Computed values

formula	symmetry	case	theory	remark	result
orthorhombic Mg$_5$Zn$_2$In	No. 69	substitutional cadmium on the indium site, 1 in 4	r2SCAN	doubtful: the k-mesh, or the interpolation on it, may be too coarse	lattice parameter a 9.919 angstrom; lattice parameter b 10.18 angstrom
tetragonal ZrNb$_2$N	No. 129	(100) slab, 9.8 Å film	HSE06	-	average DOS within approximately ±0.2 eV of the Fermi level 0.545 states/eV per atom
CsRbPtC2	P3m1	-	MACE-MPA-0 (machine-learned potential)	-	V/N 28 Å^3/atom
Cd3ZnSSe3	P3m1	Bi substituting for Se (site 2 of 3), 1 in 12	HSE06	-	calculated HOMO-LUMO gap 0.000 eV
V4Cr5	I4/mmm	(110) surface, 18.3 Å film	HISS	doubtful: it includes the strain energy of another functional's geometry	specific surface energy 3.3 J/m2
orthorhombic CdSnAsSb	No. 24	substitutional phosphorus on the antimony site, 12.5% P	HSE06	-	calculated HOMO-LUMO gap 0.152 eV
cubic CuGaGe	No. 216	(110) slab, 6.1 Å film	HISS+SOC	-	average DOS within approximately ±0.2 eV of the Fermi level 0.438 states/eV per atom
ThCrS3	Pnma	-	TM	not the ground state	average DOS within approximately ±0.4 eV of the Fermi level 0.365 states/eV per atom; spin polarisation near the Fermi level -32.06 %; maximum local spin moment 1.977 Bohr magnetons
SrPtGa6	P4/mmm	neutral H interstitial, 32-atom cell, from the pure elements	LDA	doubtful: it includes the strain energy of another functional's geometry	energy of formation 0.2 eV
Mg2CdHgTe4	I-4	-	HSE06	-	calculated max. energy gap near E$_F$ 1.898 eV; calculated HOMO-LUMO gap 1.898 eV
CsMg2Cd2As3	Pmmm	Hg substituting for Cd, 1 in 8	HSE06	doubtful: it includes the strain energy of another functional's geometry	energy of substitution 0.4 eV
orthorhombic Ga$_3$Al$_2$P$_4$Sb	No. 44	(010) slab, 4.0 Å film	HISS	doubtful: it includes the strain energy of another functional's geometry	specific surface energy 0.7 J/m2